## Cu2ZnGeS2Se2 (space group Pmn2_1, orthorhombic), (010) face, 13.2 Å slab
WC results
ionization potential (IP): 5.10 eV

## MoTe2, 2D sheet
GGA-PBEsol results
ionization potential (IP): 4.93 eV

## Cu2GeSe3 (space group Cmc21), (110) surface, 11.7 Å film
OFR2 results
ionization potential (IP): 4.87 eV

## MgHgZnS3 (space group Imm2, orthorhombic), (010) face, 8.0 Å slab
SG4 results
ionization potential (IP): 5.67 eV

## Cu2HfS3 (space group P21/m), (010) surface, 5.5 Å film
HISS results
ionization potential (IP): 6.03 eV

## CrCl3, 2D sheet
PBEsol+SOC results
ionization potential (IP): 6.48 eV

## AsO2, 2D sheet
r²SCAN results
ionization potential (IP): 9.01 eV

## Pb2Bi2S5 (space group P-3m1, trigonal), 2D sheet, 1 ML
rev-vdW-DF2 results
ionization potential (IP): 6.37 eV